{"compound": "Ta5Ru3", "space_group": "P4/mmm, No. 123", "method": "GGA-PBEsol", "minimum optical phonon frequency ω_min at the Γ point (imaginary modes negative) [1/cm]": 60.94}
{"compound": "RuAu", "space_group": "P4/nmm, No. 129", "system": "keeping the NiAu lattice", "method": "r²SCAN", "minimum optical phonon frequency ω_min at the Γ point (imaginary modes negative) [1/cm]": 124.2}
{"compound": "NbZrGe2As2", "space_group": "P4mm, No. 99", "method": "HSE", "minimum optical phonon frequency ω_min at the Γ point (imaginary modes negative) [1/cm]": 84.08}
{"compound": "RbLiPtF6", "space_group": "P312, No. 149", "method": "GGA-PBEsol", "minimum optical phonon frequency ω_min at the Γ point (imaginary modes negative) [1/cm]": 60.83, "relative permittivity ε_r (electronic contribution, averaged over directions)": 2.205, "long-wavelength index of refraction (isotropic average)": 1.485, "linear birefringence (e-ray index minus o-ray index)": -0.044}
{"compound": "In4AlPAs4", "space_group": "Imm2, No. 44", "method": "SOGGA11", "minimum optical phonon frequency ω_min at the Γ point (imaginary modes negative) [1/cm]": 19.95}
{"compound": "zinc-blende beryllium monosulfide", "system": "ε_[001] = +2%, uniaxial", "method": "r²SCAN", "minimum optical phonon frequency ω_min at the Γ point (imaginary modes negative) [1/cm]": 546.5}
{"compound": "TiIrRhCd", "space_group": "I-4m2, No. 119", "system": "keeping the TiIrRhIn lattice", "method": "PET-OMat-S (machine-learned potential)", "minimum optical phonon frequency ω_min at the Γ point (imaginary modes negative) [1/cm]": 101.5}
{"compound": "Al6PAs5", "space_group": "C222, No. 21", "system": "ε_biax = +1.5% in the (001) plane", "method": "GGA-PBEsol", "minimum optical phonon frequency ω_min at the Γ point (imaginary modes negative) [1/cm]": 89.18, "lattice thermal conductivity at 300 K, averaged over x, y and z [W/mK]": 41.17, "mean phonon thermal conductivity κ_ph at 300 K, excluding phonon-isotope scattering [W/mK]": 41.17}
{"compound": "Pb3Sn2SeTe4", "space_group": "I4mm, No. 107", "system": "uniaxial [100] strain of +2.4%, laterally clamped", "method": "r²SCAN", "minimum optical phonon frequency ω_min at the Γ point (imaginary modes negative) [1/cm]": -55.69}
{"compound": "SrLa2O2F4", "space_group": "I4/mmm", "method": "HSE", "minimum optical phonon frequency ω_min at the Γ point (imaginary modes negative) [1/cm]": -60.10}
{"compound": "Lu2CrAuC", "space_group": "P4/mmm", "system": "at 4 GPa", "method": "r²SCAN", "minimum optical phonon frequency ω_min at the Γ point (imaginary modes negative) [1/cm]": 58.10}
{"compound": "VFe4AlSi2", "space_group": "R-3m, No. 166", "method": "GGA-PBEsol", "minimum optical phonon frequency ω_min at the Γ point (imaginary modes negative) [1/cm]": 196.0}
{"compound": "HgGeS", "space_group": "P3m1", "system": "+2.4% biaxial strain in the (0001) plane", "method": "rVV10", "minimum optical phonon frequency ω_min at the Γ point (imaginary modes negative) [1/cm]": 28.45}
{"compound": "AlInSbBi", "space_group": "Pmm2, No. 25", "system": "ε_biax = -2.4% in the (010) plane", "method": "PET-OMAD-S+D3(BJ) (machine-learned potential)", "minimum optical phonon frequency ω_min at the Γ point (imaginary modes negative) [1/cm]": 28.66}
{"compound": "Sr2ScSbO6", "space_group": "I4/m", "system": "+1.6% biaxial strain in the (110) plane, other dimensions held", "method": "GGA-PBEsol", "minimum optical phonon frequency ω_min at the Γ point (imaginary modes negative) [1/cm]": -56.28, "relative permittivity ε_r (electronic contribution, averaged over directions)": 4.315, "long-wavelength index of refraction (isotropic average)": 2.077}
{"compound": "ZnHfN2", "space_group": "I-42d, No. 122", "method": "GGA-PBEsol", "minimum optical phonon frequency ω_min at the Γ point (imaginary modes negative) [1/cm]": 130.6, "relative permittivity ε_r (electronic contribution, averaged over directions)": 6.929, "lattice thermal conductivity at 300 K, averaged over x, y and z [W/mK]": 19.36, "phonon thermal conductivity perpendicular to the c-axis at 300 K [W/mK]": 18.74, "c-axis component of the lattice thermal conductivity tensor at 300 K [W/mK]": 20.59, "mean phonon thermal conductivity κ_ph at 300 K, excluding phonon-isotope scattering [W/mK]": 20.43}